According to HSE06, Ir on Si's site in beta-Si3N4 (P63/m) (charge -1, spin 1, about Cs symmetry) (remark: the ground state is unsure) has a net spin on all the Ir atoms of 1.21 electrons, a net spin on all the N atoms of 0.66 electrons and a net spin on all the Si atoms of 0.13 electrons.